First-principles data

* the gas-phase ligand exchange Rh(CH2CHCH2)(CO)2 + SiH2Cl2 → RhCl(CO)2 + SiH2ClCH2CHCH2: CCSD(T)//ωB97X-D3(BJ) (remark: not checked against measurements) reaction enthalpy at 298 K 123.1 kJ/mol
* gas-phase reaction Hf(NHtBu)(NMe2)3 → Hf(NH2)(NMe2)3 + Me2C=CH2: ωB97M-V//PBE0-D3(BJ) (remark: not checked against measurements) reaction enthalpy at 298 K 69.7 kJ/mol, Gibbs energy of reaction at 298 K and 1 bar 9 kJ/mol, Gibbs energy of reaction at 500 K and 1 bar -34 kJ/mol, Gibbs energy of reaction at 700 K and 1 bar -77 kJ/mol
* gas-phase reaction Al(C2H5)2Cl → Al(C2H5)Cl + C2H5: ωB97M-V//PBE0-D3(BJ) (remark: not checked against measurements) reaction enthalpy at 298 K 328.6 kJ/mol
* gas-phase reaction C6H5NH2 + SiCl(OSiH3)3 → HCl + Si(OSiH3)3(NHC6H5), second reactant: a molecular model of a chloride; surface modeled: silica: PW6B95-D3(BJ)//ωB97X-D3(BJ) (remark: not checked against measurements) reaction enthalpy at 298 K 19.6 kJ/mol